Simulation summary

- TaRh (P4/mmm): HSE06 hybrid DFT (remark: doubtful: it includes the strain energy of another functional's geometry) formation enthalpy -0.62 eV per atom
- Cd2Mg5S7 (R3m): DFT (PBEsol) formation enthalpy -1.19 eV per atom
- RuWO5 (C2/c): vdW-DF-cx (remark: doubtful: it includes the strain energy of another functional's geometry) formation enthalpy -1.57 eV per atom
- AuAg (Pm-3m): DFT (PBEsol) formation enthalpy -0.01 eV per atom [experiment: Ag0.5Au0.5 (alloy, Fm-3m): formation enthalpy = -0.95 kcal/mol (solid solution)]